Calculated properties

formula & symmetry & case & theory & remark & result \\
\hline
BST50 & #38 & +4.5% biaxial strain in the (001) plane, other dimensions held & PET-OMat-S (machine-learned potential) & - & elastic strain energy 47.53 meV atom⁻¹; direction-averaged in-plane stress σip (positive for tension) 11.49 GPa \\
BaIn4Si3 & P4/mmm & +2.4% uniaxial strain along [100] & PET-MAD-S 1.6 (machine-learned potential) & - & elastic strain energy 0.908 meV atom⁻¹; uniaxial stress (tension positive) 0.487 GPa \\
InGaAlP3 & #8 & +1.5% biaxial strain in the (100) plane & GFN1-xTB (tight binding) & - & elastic strain energy 4.294 meV atom⁻¹; direction-averaged in-plane stress σip (positive for tension) 1.976 GPa \\
rock-salt lithium fluoride & - & -0.5% biaxial strain in the (001) plane & PET-OMAD-S (machine-learned potential) & - & elastic strain energy 0.208 meV atom⁻¹; direction-averaged in-plane stress σip (positive for tension) -0.834 GPa \\
Co2PtPd2Ni3 & #25 & +1.5% shear strain between [001] and [100] & EAM (force field) & - & elastic strain energy 0.778 meV atom⁻¹; shear stress τ 1.338 GPa \\
low quartz (silicon dioxide) & - & +2.4% biaxial strain in the (0001) plane, other dimensions held & PET-MAD-S 1.6 (machine-learned potential) & - & elastic strain energy 4.266 meV atom⁻¹; direction-averaged in-plane stress σip (positive for tension) 2.142 GPa \\
Ru5Pt & #187 & +1.5% biaxial strain in the (0001) plane & PET-OMAD-S (machine-learned potential) & - & elastic strain energy 10.43 meV atom⁻¹; direction-averaged in-plane stress σip (positive for tension) 7.953 GPa \\
TaSi3C4 & P3m1 & -3% uniaxial strain along [11-20] & PET-MAD-S 1.6 (machine-learned potential) & - & elastic strain energy 13.04 meV atom⁻¹; uniaxial stress (tension positive) -12.61 GPa \\
hexagonal La2O3 & P-3m1 & -2% uniaxial strain along [1-100] & PET-MAD-S 1.6 (machine-learned potential) & - & elastic strain energy 1.422 meV atom⁻¹; uniaxial stress (tension positive) -1.512 GPa \\
TaMoPt4Si6 & #6 & +1.6% uniaxial strain along [001], other dimensions held & MACE-MPA-0 (machine-learned potential) & - & elastic strain energy 3.761 meV atom⁻¹; uniaxial stress (tension positive) 4.918 GPa \\
PtNiAl3 & P3m1 & +1.6% uniaxial strain along [1-100], other dimensions held & MACE-MPA-0 (machine-learned potential) & - & elastic strain energy 2.633 meV atom⁻¹; uniaxial stress (tension positive) 3.419 GPa \\
perovskite BaZrS3 & Pnma & -4.5% biaxial strain in the (010) plane, other dimensions held & PBE & doubtful & elastic strain energy 56.35 meV atom⁻¹ \\
Ga6SbBi5 & #25 & +2.4% uniaxial strain along [100] & MACE-MPA-0 (machine-learned potential) & - & elastic strain energy 2.986 meV atom⁻¹; uniaxial stress (tension positive) 1.215 GPa \\
MoFe & #67 & +2% uniaxial strain along [100] & EAM (force field) & - & elastic strain energy 3.867 meV atom⁻¹; uniaxial stress (tension positive) 4.457 GPa \\
La3AgSiS7 & P63 & -0.75% uniaxial strain along [0001] & PET-OMat-S (machine-learned potential) & - & elastic strain energy 0.309 meV atom⁻¹; uniaxial stress (tension positive) -0.586 GPa \\
Si5GeN8 & #9 & +2% biaxial strain in the (001) plane, other dimensions held & r²SCAN & doubtful & elastic strain energy 13.79 meV atom⁻¹ \\
Na3Cl2Br & P-6m2 & +3% biaxial strain in the (0001) plane & r²SCAN & - & elastic strain energy 6.149 meV atom⁻¹; direction-averaged in-plane stress σip (positive for tension) 1.644 GPa \\
YZr2Ni3Al3 & #44 & -2.4% biaxial strain in the (001) plane & MACE-MPA-0 (machine-learned potential) & - & elastic strain energy 11.55 meV atom⁻¹; direction-averaged in-plane stress σip (positive for tension) -4.655 GPa \\
γ-InSe & R3m & +1% biaxial strain in the (0001) plane & LDA & - & elastic strain energy 1.377 meV atom⁻¹; direction-averaged in-plane stress σip (positive for tension) 0.766 GPa \\
hcp magnesium metal & - & +2.25% uniaxial strain along [11-20], other dimensions held & MACE-MPA-0 (machine-learned potential) & - & elastic strain energy 2.054 meV atom⁻¹; uniaxial stress (tension positive) 1.233 GPa \\
zirconium(IV) sulfide & - & 2D sheet, -0.75% uniaxial strain along a shortest lattice vector & LDA & - & elastic strain energy 0.668 meV atom⁻¹; uniaxial stress (tension positive) -0.604 N/m \\
InGaAsSb & #25 & -1.2% biaxial strain in the (001) plane & PET-MAD-S 1.6 (machine-learned potential) & - & elastic strain energy 1.999 meV atom⁻¹; direction-averaged in-plane stress σip (positive for tension) -0.941 GPa \\
InGaO3 & #148 & -1.6% uniaxial strain along [1-100] & PBE & - & elastic strain energy 2.099 meV atom⁻¹ \\
zirconium titanate & #11 & +1.5% biaxial strain in the (100) plane & PBE & - & elastic strain energy 4.463 meV atom⁻¹; direction-averaged in-plane stress σip (positive for tension) 4.249 GPa \\